Computed values

gas-phase reaction HfCl4 + Si(OH)(OSiH3)3 → Hf(OH)Cl3 + SiCl(OSiH3)3, second reactant: a molecular model of a lone silanol; surface modeled: silica by ωB97X-D3(BJ) -> length of the newly formed Hf–O bond in the first product 1.89 Å, MBO(Hf–O) for the new bond in the first product 1.14, partial atomic charge (Hirshfeld) on Hf in product 1 0.72 e, r_Si–Cl (new bond in product 2) 2.06 Å, Mayer bond order between the newly bonded Si and Cl atoms in the second product 1.12, Hirshfeld partial charge on Si at the reaction center of the second product 0.57 e
transition state of the gas-phase reaction Hf(CH3O)3Cp + HOSiH2OSiH2OH → Hf(OSiH2OSiH2OH)(CH3O)2Cp + CH3OH, singlet path; path: direct proton transfer from the second OH; second reactant: a molecular model of a pair of neighbouring silanols; surface modeled: silica by ωB97X-D3(BJ) -> forming Hf–O bond length 2.44 Å, MBO of the forming Hf–O bond 0.34, H-O distance (shorter forming bond) 1.34 Å, H-O Mayer bond order (shorter forming bond) 0.31, H-O distance (longer forming bond) 2.85 Å, H-O Mayer bond order (longer forming bond) 0.00
gaseous Hf(OiPr)2, name: diisopropoxohafnium by ωB97X-D3(BJ) -> center–ligand internuclear distance R(Hf–O) 1.903 Å, angle O-Hf-O 142 deg
transition state in the aqueous cleavage of the Hf-O bond of Hf(OH)3-OHf(OH)3 (a cluster model of HfO2) by acid hydrolysis with H3O⁺, 1 further explicit water, etchant at 1 mol/L, hydrolysis; at this point: Hf-O breaks by B3LYP-D4/C-PCM -> Hf–O distance to the leaving group 3.063 Å, abs(ν<sub>imag</sub>) 110 cm-1
gas-phase reaction Hf(CH3)2Cp2 + Si(OH)2(OSiH3)2 → Hf(OSi(OH)(OSiH3)2)(CH3)2Cp + CpH, second reactant: a molecular model of a geminal silanol; surface modeled: silica by ωB97X-D3(BJ) -> length of the newly formed Hf–O bond in the first product 1.97 Å, MBO(Hf–O) for the new bond in the first product 0.89, partial atomic charge (Hirshfeld) on Hf in product 1 0.69 e, r_H–C (new bond in product 2) 1.11 Å, Mayer bond order between the newly bonded H and C atoms in the second product 0.92
gas-phase reaction Hf(CH3)2Cp2 + Si(OH)(NH2)3 → Hf(OSi(NH2)3)(CH3)Cp2 + CH4, second reactant: a molecular model of a silanol on nitride; surface modeled: silicon nitride by ωB97X-D3(BJ) -> length of the newly formed Hf–O bond in the first product 1.96 Å, MBO(Hf–O) for the new bond in the first product 0.98, partial atomic charge (Hirshfeld) on Hf in product 1 0.59 e, r_H–C (new bond in product 2) 1.10 Å, Mayer bond order between the newly bonded H and C atoms in the second product 1.00
intermediate of the gas-phase reaction Hf(CH3O)3Cp + HOSiH2OSiH2OH → Hf(OSiH2OSiH2OH)(CH3O)3 + CpH, singlet, whose only reacting bonds are the old H-O and the new Hf-O and the new H-C; path: direct proton transfer from the second OH; second reactant: a molecular model of a pair of neighbouring silanols; surface modeled: silica by ωB97X-D3(BJ) -> Hf–O distance (bond formed in the reaction) 2.37 Å, Mayer bond order (MBO) of the Hf–O bond created during the reaction 0.32, H–C distance (bond formed in the reaction) 1.10 Å, Mayer bond order (MBO) of the H–C bond created during the reaction 0.91, H–O distance (bond formed in the reaction) 3.62 Å, Mayer bond order (MBO) of the H–O bond created during the reaction 0.00
fourth transition state in the aqueous cleavage of the Hf-O bond of Hf(OH)3-OHf(OH)3 (a cluster model of HfO2) by two HF, 3 further explicit waters, etchant at 1 mol/L, its parts already together, a path on which the metal first binds the new group; at this point: Hf-O breaks by B3LYP-D4/C-PCM -> Hf–O distance to the leaving group 3.068 Å, abs(ν<sub>imag</sub>) 86 cm-1
gas-phase reaction Hf(CH3O)3Cp + HOSiH2OSiH2OH → Hf(OSiH2OSiH2OH)(CH3O)2Cp + CH3OH, second reactant: a molecular model of a pair of neighbouring silanols; surface modeled: silica by ωB97X-D3(BJ) -> distance between the Hf and O atoms of the reacting bond in the first reactant 1.94 Å, Mayer's bond order for the reacting hafnium-oxygen bond in the first-listed reactant 1.02, q(Hf) (Hirshfeld, reactant 1) 0.73 e, H-O distance (shorter reacting bond in the second reactant) 0.96 Å, H-O Mayer bond order (shorter reacting bond in the second reactant) 0.94, H-O distance (longer reacting bond in the second reactant) 0.97 Å
gaseous Hf(OMe), name: methoxohafnium by ωB97X-D3(BJ) -> R_Hf–O 1.874 Å
gas-phase reaction Hf(CH3O)3Cp + cyclo[OSiH2OSiH2OSiH2] → Hf(OSiH2OSiH2OSiH2OCH3)(CH3O)2Cp, second reactant: a molecular model of a siloxane ring of three Si; surface modeled: silica by ωB97X-D3(BJ) (remark: the new group bends back onto the metal, which a surface may not allow; a species has a lower, rearranged form; the bond is only partly broken in the product) -> interatomic distance of the former Hf–O bond in the product 2.41 Å, MBO of the broken Hf–O bond in the product 0.20, Hf-O distance in the product (new bond) 2.03 Å, Mayer bond order (MBO) of the newly formed Hf–O bond in the product 0.69, Si-O distance in the product (new bond) 1.68 Å, Mayer bond order (MBO) of the newly formed Si–O bond in the product 0.95
the first transition state in the aqueous cleavage of the Hf-O bond of Hf(OH)3-OZr(OH)3 (a cluster model of doped or mixed HfO2) by HCl, 3 further explicit waters, etchant at 1 mol/L, its parts already together, a path on which the metal first binds the new group; at this point: Hf-Cl forms by B3LYP-D4/C-PCM -> Hf–O distance to the leaving group 2.105 Å, abs(ν<sub>imag</sub>) 65 cm-1, forming Hf–Cl bond distance 3.506 Å, angle θ between the incipient bond and the bond to the leaving group (LG) 60 deg
gas-phase reaction Hf(MeCp)2(CH3)2 + Si(OH)2(OSiH3)2 → Hf(OSi(OH)(OSiH3)2)(MeCp)(CH3)2 + MeCpH, second reactant: a molecular model of a geminal silanol; surface modeled: silica; MeCpH: 1-methylcyclopentadiene by ωB97X-D3(BJ) -> length of the newly formed Hf–O bond in the first product 1.96 Å, MBO(Hf–O) for the new bond in the first product 0.89, partial atomic charge (Hirshfeld) on Hf in product 1 0.69 e, r_H–C (new bond in product 2) 1.11 Å, Mayer bond order between the newly bonded H and C atoms in the second product 0.92
second intermediate in the aqueous cleavage of the Hf-O bond of Hf(OH)3-OHf(OH)3 (a cluster model of HfO2) by H2O2 (keeping its O-O bond), 3 further explicit waters, etchant at 1 mol/L, a path on which the metal first binds the new group; at this point: with the bond whole and a new group other than water on the metal by B3LYP-D4/C-PCM -> Hf–O distance to the leaving group 2.170 Å
second intermediate in the aqueous cleavage of the Hf-O bond of Hf(OH)3-OZr(OH)3 (a cluster model of doped or mixed HfO2) by H2O2 (keeping its O-O bond), 3 further explicit waters, etchant at 1 mol/L, a path on which the metal first binds the new group; at this point: with the bond whole and a new group other than water on the metal by B3LYP-D4/C-PCM -> Hf–O distance to the leaving group 2.196 Å
first intermediate in the aqueous cleavage of the Hf-O bond of HfF3-OSi(OH)3 (a cluster model of a silicate of Hf) by HF2⁻, 3 further explicit waters, etchant at 1 mol/L, a path on which the metal first binds the new group; at this point: with the bond whole and a new group other than water on the metal by B3LYP-D4/C-PCM -> Hf–O distance to the leaving group 2.041 Å
gas-phase reaction HfCpCl3 + Si(OOH)(OSiH3)3 → Hf(OOSi(OSiH3)3)CpCl2 + HCl, second reactant: a molecular model of a hydroperoxide; surface modeled: silica by ωB97X-D3(BJ) (remark: the new group bends back onto the metal, which a surface may not allow) -> length of the newly formed Hf–O bond in the first product 2.03 Å, MBO(Hf–O) for the new bond in the first product 0.81, partial atomic charge (Hirshfeld) on Hf in product 1 0.58 e
second transition state in the aqueous cleavage of the Hf-O bond of Hf(OH)3-OHf(OH)3 (a cluster model of HfO2) by HF2⁻ with NH4⁺, 3 further explicit waters, etchant at 1 mol/L, its parts already together, a path on which the metal first binds the new group; at this point: Hf-O breaks by B3LYP-D4/C-PCM -> Hf–O distance to the leaving group 3.301 Å, abs(ν<sub>imag</sub>) 126 cm-1
the gas-phase reaction HfCpCl3 + Si(OH)(OSiH3)3 → Hf(OSi(OSiH3)3)Cl3 + CpH, second reactant: a molecular model of a lone silanol; surface modeled: silica by ωB97X-D3(BJ) -> length of the newly formed Hf–O bond in the first product 1.91 Å, MBO(Hf–O) for the new bond in the first product 1.09, partial atomic charge (Hirshfeld) on Hf in product 1 0.70 e, r_H–C (new bond in product 2) 1.11 Å, Mayer bond order between the newly bonded H and C atoms in the second product 0.92
gas-phase reaction HfCl4 + B(OH)(OSiH3)2 → Hf(OB(OSiH3)2)Cl3 + HCl, second reactant: a molecular model of boron's hydroxyl; surface modeled: silica by ωB97X-D3(BJ) -> length of the newly formed Hf–O bond in the first product 1.91 Å, MBO(Hf–O) for the new bond in the first product 1.10, partial atomic charge (Hirshfeld) on Hf in product 1 0.72 e, r_H–Cl (new bond in product 2) 1.28 Å, Mayer bond order between the newly bonded H and Cl atoms in the second product 0.99
gas-phase reaction HfI4 + Si(OH)(OSiH3)3 → Hf(OH)I3 + SiI(OSiH3)3, second reactant: a molecular model of a lone silanol; surface modeled: silica by ωB97X-D3(BJ) -> length of the newly formed Hf–O bond in the first product 1.88 Å, MBO(Hf–O) for the new bond in the first product 1.18, partial atomic charge (Hirshfeld) on Hf in product 1 0.53 e, r_Si–I (new bond in product 2) 2.43 Å, Mayer bond order between the newly bonded Si and I atoms in the second product 1.07, Hirshfeld partial charge on Si at the reaction center of the second product 0.53 e
first intermediate in the aqueous cleavage of the Hf-O bond of Hf(OH)3-OTi(OH)3 (a cluster model of doped or mixed HfO2) by F⁻, 3 further explicit waters, etchant at 1 mol/L, a path on which the metal first binds the new group; at this point: with the bond whole and a new group other than water on the metal by B3LYP-D4/C-PCM -> Hf–O distance to the leaving group 2.089 Å, length of the new Hf-F bond 2.024 Å, angle of the new bond relative to the bond to the leaving group 174 deg
the first transition state in the aqueous cleavage of the Hf-O bond of Hf(OH)3-OTi(OH)3 (a cluster model of doped or mixed HfO2) by H2O2 (keeping its O-O bond), 3 further explicit waters, etchant at 1 mol/L, a path on which the metal first binds the new group; at this point: Hf-O forms and 2 H transfers by B3LYP-D4/C-PCM -> Hf–O distance to the leaving group 2.058 Å, abs(ν<sub>imag</sub>) 616 cm-1
reactant complex of the gas-phase reaction Hf(CH3O)3Cp + B(OH)(OSiH3)2 → Hf(OB(OSiH3)2)(CH3O)2Cp + CH3OH, singlet; second reactant: a molecular model of boron's hydroxyl; surface modeled: silica by ωB97X-D3(BJ) -> Hf–O distance (bond broken in the reaction) 1.95 Å, MBO(Hf–O) for the bond broken during the reaction 1.05, H–O distance (bond broken in the reaction) 0.96 Å, MBO(H–O) for the bond broken during the reaction 0.89, Hf–O distance (bond formed in the reaction) 2.23 Å, Mayer bond order (MBO) of the Hf–O bond created during the reaction 0.47
product complex of the gas-phase reaction Hf(CH3O)3Cp + Si(OH)(NH2)3 → Hf(OSi(NH2)3)(CH3O)2Cp + CH3OH, singlet; second reactant: a molecular model of a silanol on nitride; surface modeled: silicon nitride by ωB97X-D3(BJ) -> Hf–O distance (bond broken in the reaction) 2.36 Å, MBO(Hf–O) for the bond broken during the reaction 0.30, H–O distance (bond broken in the reaction) 2.52 Å, MBO(H–O) for the bond broken during the reaction 0.00, Hf–O distance (bond formed in the reaction) 2.02 Å, Mayer bond order (MBO) of the Hf–O bond created during the reaction 0.82
fourth transition state in the aqueous cleavage of the Hf-O bond of Hf(OH)3-OTi(OH)3 (a cluster model of doped or mixed HfO2) by HF2⁻, 3 further explicit waters, etchant at 1 mol/L, a path on which the metal first binds the new group; at this point: Hf-O breaks by B3LYP-D4/C-PCM -> Hf–O distance to the leaving group 3.316 Å, abs(ν<sub>imag</sub>) 42 cm-1
gas-phase reaction Hf(CH3O)3Cp + Si(O)(OSiH3)2 → Hf(OSi(OCH3)(OSiH3)2)(CH3O)2Cp, second reactant: a molecular model of a silanone, which is an Si=O; surface modeled: silica by ωB97X-D3(BJ) -> distance between the Hf and O atoms of the reacting bond in the first reactant 1.94 Å, Mayer's bond order for the reacting hafnium-oxygen bond in the first-listed reactant 1.02, q(Hf) (Hirshfeld, reactant 1) 0.73 e
transition state of the gas-phase reaction Hf(CH3O)3Cp + Si(NH2)4 → Hf(NHSi(NH2)3)(CH3O)2Cp + CH3OH, singlet path; second reactant: a molecular model of an amino group; surface modeled: silicon nitride by ωB97X-D3(BJ) (remark: another of the model's groups binds in the highest saddle, which may lie too low) -> Hf-O distance (breaking bond) 2.30 Å, Mayer bond order for the Hf-O bond being cleaved 0.48, H-N distance (breaking bond) 1.34 Å, Mayer bond order for the H-N bond being cleaved 0.35, forming Hf–N bond length 2.35 Å, MBO of the forming Hf–N bond 0.53
gaseous Hf(OEt)3, name: triethoxohafnium by ωB97X-D3(BJ) -> center–ligand internuclear distance R(Hf–O) 1.928 Å, minimum bond angle θ(O–Hf–O) 119 deg, maximum O-Hf-O angle 120 deg
product complex of the gas-phase reaction Hf(CH3O)(MeCp)2(CH3) + HOSiH2OSiH2OH → Hf(OSiH2OSiH2OH)(MeCp)2(CH3) + CH3OH, singlet; second reactant: a molecular model of a pair of neighbouring silanols; surface modeled: silica by ωB97X-D3(BJ) -> Hf–O distance (bond broken in the reaction) 3.96 Å, MBO(Hf–O) for the bond broken during the reaction 0.04, H–O distance (bond broken in the reaction) 1.89 Å, MBO(H–O) for the bond broken during the reaction 0.07, Hf–O distance (bond formed in the reaction) 2.01 Å, Mayer bond order (MBO) of the Hf–O bond created during the reaction 0.77
reactant complex of the gas-phase reaction Hf(CH3)2Cp2 + HOSiH2OSiH2OH → Hf(OSiH2OSiH2OH)(CH3)Cp2 + CH4, singlet; path: proton relay through the neighboring OH; second reactant: a molecular model of a pair of neighbouring silanols; surface modeled: silica by ωB97X-D3(BJ) -> Hf–O distance (bond formed in the reaction) 3.98 Å, Mayer bond order (MBO) of the Hf–O bond created during the reaction 0.03, H–C distance (bond formed in the reaction) 2.51 Å, Mayer bond order (MBO) of the H–C bond created during the reaction 0.05, H–O distance (bond formed in the reaction) 4.27 Å, Mayer bond order (MBO) of the H–O bond created during the reaction 0.00
first transition state in the aqueous cleavage of the Hf-O bond of Hf(OH)3-OAl(OH)2(H2O) (a cluster model of doped or mixed HfO2) by HF, 3 further explicit waters, etchant at 1 mol/L, a path on which the metal first binds the new group; at this point: Hf-F forms by B3LYP-D4/C-PCM -> Hf–O distance to the leaving group 2.179 Å, abs(ν<sub>imag</sub>) 114 cm-1, forming Hf–F bond distance 2.819 Å, angle θ between the incipient bond and the bond to the leaving group (LG) 60 deg